{"formula": "wurtzite BeO", "case": "point defect F_O, charge -1, atom: Be with 3 O at 1.65 to 1.67 Å and 3 Be at 2.06 to 2.17 Å, 2.8 Å from the defect", "xc": "r2SCAN ΔSCF", "remark": "such values missed their lab check, which had only other elements; functionals differ on Be's initial-state shifts", "Be 1s initial-state CLS vs. defect-free bulk [eV]": -1.42, "screening contribution to the Be 1s binding-energy shift with respect to the pristine crystal [eV]": -0.72}